DFT (r2SCAN) run on MgO in Fm-3m, Ga on Mg's site next to Li on Mg's site, charge 0 (remark: such values missed their lab check, which had only other elements) finished: initial-state Mg 2p binding-energy shift from the perfect crystal (mean over 3 atoms 3.9 Å from the defect's centre) = -0.14 eV, initial-state Mg 2p binding-energy shift from the perfect crystal (one atom 4.4 Å from the defect's centre) = -0.12 eV